Simulation summary

hexagonal Cs₃Sn₂Br₉ (space group P6₃mc, no. 186) by r2SCAN+rVV10 -> volume 36 Å³ per atom
tetragonal MnPt₅As (space group P4/mmm, no. 123) by time-dependent LDA -> main peak of electron energy loss by TDDFT 28.5 eV